Calculated properties

Calculations on the 2p core orbital of zinc in Sr2Zn17 (space group R-3m, #166) (reference: zinc, in space group 194) with DFT-r2SCAN yield a binding energy with respect to EF of 1021.60 eV, a binding energy shift ΔEB of -0.20 eV, an initial-state shift of -0.13 eV and a core-hole screening contribution to the binding energy shift of -0.07 eV.
With DFT-r2SCAN, we obtain for gallium tantalate (space group Pna2_1, #33) (temperature: 600 K) an intragranular κ_lat along the a axis (grain size 100 nm) of 1.8 W/(m·K), a lattice thermal conductivity along the b axis within a single 100 nm grain of 2.3 W/(m·K) and an intragranular κ_lat along the c axis (grain size 100 nm) of 2.6 W/(m·K).
With HSE06 + spin-orbit coupling, we obtain for electrons in CsCu2Sc3Te6 (space group C2/m) a Seebeck coefficient α for a doping density of 1e+18/cm³ at 600 K of -349 uV/K, a Seebeck coefficient α for a doping density of 1e+19/cm³ at 600 K of -425 uV/K, a Seebeck coefficient α for a doping density of 1e+20/cm³ at 600 K of -240 uV/K and a Seebeck coefficient α for a doping density of 1e+21/cm³ at 600 K of -78 uV/K.
With r2SCAN and r2SCAN+rVV10, we obtain for AgCuAl2Te4 (space group I-42m, #121) a highest polar LO phonon frequency of 356 cm^-1.